Calculated properties

| Formula | Case | Method | Remark | ETS − E(separated reactants) [eV] | Transition-state energy relative to the adsorbed state [eV] | ETS(inhibited) − ETS(uninhibited), each at its best site [eV] | Reaction energy before product desorption, relative to the separated reactants [eV] |
|---|---|---|---|---|---|---|---|
| amorphous SiO₂ with 4.1 OH/nm² | reaction O-H* + Ru(cymene)(chd) → O-Ru(chd)(cymene·H)* (Ru(cymene)(chd) = (1,3-cyclohexadiene)(p-cymene)ruthenium) at a full inhibitor layer of (dimethylamino)trimethylsilane (bound by SiMe3(NMe2) + H* → SiC3H9* + C2H7N; 2.8 per nm²), less one molecule per cell,, surface cell area 1.45 nm² | optB88-vdW//r2SCAN+rVV10 | not checked against measurements; one patch of a glass that a learned potential made; the slab has a lower form | 1.12 | 2.32 | 1.19 | 0.02 |